DFT results

* amorphous indium gallium zinc oxide with an atomic ratio of In:Ga:Zn = 2:1:1, O atom (neighbours Ga at 1.84 Å (which has 4 O), In at 2.10 Å (5 O), In at 2.17 Å (5 O)), defect-free, melt-quenched sample 1, broadened by 1 eV, energy scale aligned to the experimental peak of ZnO: r²SCAN with half a core hole (remark: such values missed their lab check; a learned potential made the glass) onset of the O K-edge absorption (where the cross-section reaches 0.25 Mb) 531.89 eV, centroid of the O K-edge absorption (over 528 to 548 eV) 538.62 eV, peak energy of the O K-edge absorption (1st of 2 peaks) 534.1 eV, peak energy of the O K-edge absorption (2nd of 2 peaks) 539.7 eV
* C2H2 on Si(100)-(2×1) with each dimer atom capped by a single Cl, adsorbed as the whole molecule, 0.85 per square nanometre: RPBE-D3//r²SCAN+rVV10 (remark: not checked against measurements; at best metastable, as a reacted form is lower in r2SCAN+rVV10) adsorption energy (negative if bound) -0.14 eV
* Rh_5 cluster on the clean m-HfO2(-111) surface, lowest-lying isomer found, unreacted with the support: rev-vdW-DF2 (remark: the same calculation in r2SCAN+rVV10 missed its lab check; rests on an intact structure that is metastable against reacting with the surface) binding energy per atom against isolated adatoms (positive if bound) 1.32 eV, energy to detach one atom as an isolated adatom 1.93 eV
* cyclo-C(CH2CH3)CH2CH2CH2CH adsorbed on the Al/Co-terminated CoAl(110) surface: r²SCAN+rVV10//rev-vdW-DF2 (remark: the same calculation in rev-vdW-DF2 missed its lab check on binding energies; the slab's lower magnetic state isn't used) harmonic free energy of adsorption at 10 Pa (200 °C) 0.02 eV, harmonic free energy of adsorption at 10 Pa (300 °C) 0.31 eV, harmonic free energy of adsorption at 10 Pa (400 °C) 0.59 eV
* Pd2B (Pnnm), (001) top surface, current along [100], single crystal with fully diffuse surfaces: r²SCAN + a Boltzmann size-effect model (remark: not checked against measurements; its bulk resistivity comes from a calculation that missed its lab check) thin-film resistivity at 295 K (5 nm thick) 16.9 μΩ cm, thin-film resistivity at 295 K (10 nm thick) 13.3 μΩ cm, thin-film resistivity at 295 K (20 nm thick) 11.5 μΩ cm
* half-monolayer (2×1) phase of O in triply coordinated sites on Mo(110), Mg atom (bonded to 6 C, and to 2 O of the surface) of intact adsorbed MgCp2, at a coverage of 0.89/nm²: r²SCAN ΔSCF on r²SCAN+rVV10 geometries (remark: not checked against measurements; partly dissociated, with a bond stretched by over 18%) core-level Mg 2p3/2 binding-energy shift (relative to Mg bonded to 10 C in gaseous MgCp2, after adding the adsorbate-free surface's work function) -0.85 eV, initial-state part of the Mg 2p3/2 shift (relative to Mg bonded to 10 C in gaseous MgCp2, after adding the adsorbate-free surface's work function) 1.05 eV, final-state (screening) part of the Mg 2p3/2 shift (relative to Mg bonded to 10 C in gaseous MgCp2, after adding the adsorbate-free surface's work function) -1.90 eV
* a single Cu adatom on Ta(110) with Ga in a quarter of its top layer: transition-state theory on PBEsol with r²SCAN+rVV10's prefactor (remark: not checked against measurements; the added element's arrangement is assumed) rate per path of hopping in the easiest direction (25 °C) 6400 s⁻¹, rate per path of hopping in the easiest direction (100 °C) 360000 s⁻¹, rate per path of hopping in the easiest direction (250 °C) 3.6e+07 s⁻¹, rate per path of hopping in the easiest direction (400 °C) 4.7e+08 s⁻¹
* zinc-blende InP (F-43m), Au on In's site, neutral, 2 unpaired electrons, 1e20 defects/cm³: r²SCAN + T-matrix and Boltzmann transport (remark: this method missed its lab check; leaves out scattering by the defect's spin or reorientation; sensitive to a small gap between the defect's levels) mean phonon-defect scattering rate from the mass change alone (0.5 THz) 0.029 ns⁻¹, mean phonon-defect scattering rate from the mass change alone (1 THz) 0.91 ns⁻¹, mean phonon-defect scattering rate from the mass change alone (1.5 THz) 24 ns⁻¹, mean phonon-defect scattering rate from the mass change alone (2 THz) 23 ns⁻¹, mean phonon-defect scattering rate from the mass change alone (3 THz) 13 ns⁻¹
* amorphous Ga-Zn oxide (Ga:Zn = 5:1), O atom (neighbours Ga at 1.82 Å (which has 5 O), Ga at 1.85 Å (4 O), Zn at 2.14 Å (4 O); 1.62 Å from the defect) at an O vacancy holding one H (charge 0; as H on metal; the missing O was bonded to 2 Ga and 2 Zn; nearest metals Zn at 1.8 Å, Ga at 1.9 Å, Zn at 2.2 Å, Ga at 2.3 Å and Ga at 3.2 Å): r²SCAN (remark: a learned potential made the glass; this form is never the stable one in HSE06) net s spin on the atom (in its PAW sphere) 0.005 electrons, net p spin on the atom (in its PAW sphere) 0.106 electrons
* Cs–Pb pair (neutral atoms, isolated), lowest-energy electronic state found: scalar-relativistic r²SCAN highest occupied orbital energy (1.5 Å apart) -3.04 eV, highest occupied orbital energy (1.6 Å apart) -3.01 eV, highest occupied orbital energy (1.8 Å apart) -2.91 eV, highest occupied orbital energy (2 Å apart) -2.80 eV, highest occupied orbital energy (2.2 Å apart) -2.70 eV, highest occupied orbital energy (2.4 Å apart) -2.60 eV
* SiHMe3 adsorbed on bare C54-TiSi2(001), adsorbed as the whole molecule, 0.64 per square nanometre: r²SCAN+rVV10 (remark: the thin slab distorts; the surface is metastable, as it has a lower form; at best metastable, as a reacted form is lower in r2SCAN+rVV10) net Bader charge on the adsorbate -0.02 e, work function change on adsorption -0.45 eV
* titanium cluster containing 2 atoms, supported on cobalt(0001), lowest-lying isomer found, unreacted with the support: RPBE (remark: the same calculation in r2SCAN+rVV10 missed its lab check) binding energy per atom against isolated adatoms (positive if bound) -0.06 eV, energy to detach one atom as an isolated adatom -0.11 eV, energy per atom relative to the bulk metal 0.08 eV, binding energy per atom against free atoms (positive if bound) 4.74 eV